Simulation summary

r²SCAN run on NiAgF4 (Cmmm) finished: net magnetic moment = 0.17 μB/atom
PBEsol run on Pb2Hf2ZrO8 (C2/m, monoclinic) finished: theoretical band gap = 3.31 eV
r²SCAN run on FeMn2PtNi4 (Pmmm, orthorhombic) (remark: not the ground state) finished: longitudinal speed of sound in a polycrystal = 5.420 km/s, transverse speed of sound in a polycrystal = 2.875 km/s, elastic Debye temperature = 415.3 K
HSE06 run on PbGe4 (R-3m), on the lattice of SnGe4 finished: theoretical band gap = 0.00 eV